Simulation summary

[DFT-r2SCAN] Cd₄SnSiO₈ (P3m1): mean electron effective mass = 0.26 m_e
[DFT-HSE06] KSrAs (P4/nmm): onset of strong absorption (10 per μm) = 2.527 eV, reflectance at 589 nm = 22.63 %, refractive index at 589 nm = 2.804, extinction coefficient at 589 nm = 0.164, refractive index at 193 nm = 1.019, extinction coefficient at 193 nm = 1.345
[DFT-PBEsol] TiWIr₆ (P6̄m2): bulk modulus = 357 GPa
[DFT-r2SCAN] Mg₂Mn₂S₃Se (Cm): mean electron effective mass = 1.32 m_e
[DFT-r2SCAN] Sr2AsF (R-3m): volume = 25.8 Å³/atom
[DFT (LDA)] L12 TiCo₃ (Pm3̄m), +1.5% [111] uniaxial strain: net magnetic moment = 0.00 μB/atom
[DFT-PBEsol] Os₂Co₃Ge (P3̄m1): density = 14.47 g/cm³, mean distance to the nearest neighbour = 2.428 Å, lattice constant a = 4.074 Å, lattice constant c = 5.030 Å, mean distance from the Os site to its 14 nearest neighbours = 2.675 Å
[DFT-PBEsol] ordered Hf₀.₂₅Ti₀.₇₅Al₂ (Cm): density of states within about 0.4 eV of the Fermi level = 0.456 states/eV per atom
[DFT-r2SCAN] Sc₈AsP₃Te₄ (R3̄m): volume = 22.2 Å³/atom
[DFT-PBEsol] K₂WF₆ (P6̄2m): formation energy = -2.29 eV/atom
[DFT-r2SCAN] Nb₂InSn₃ (Fdd2): formation energy = -0.09 eV/atom
[r2SCAN+D3(BJ)] NiS₂ (nickel disulfide) (P3̄m1): bulk modulus = 63 GPa; vs expt.: NiS2 (vaesite, Pa-3): bulk modulus 109 GPa (linear P-V fit to 4 GPa, static compression)
[DFT (LDA)] CuNiO₂ (I4₁22), +2% (100) biaxial strain: calculated band gap = 0.00 eV; vs expt.: CuNiO2 (phase not stated): band gap 2.4 eV (sol-gel film, grain size 115 nm)
[DFT-PBEsol] KBiHf₂O₆ (R3): calculated smallest direct gap = 3.477 eV
[HSE06+D3] C₂₈H₁₀F₈Se₄ (P2₁/c): mean electron effective mass = 4.05 m_e
[DFT-PBEsol] AgInSn₅ (P4/mmm): volume = 26.4 Å³/atom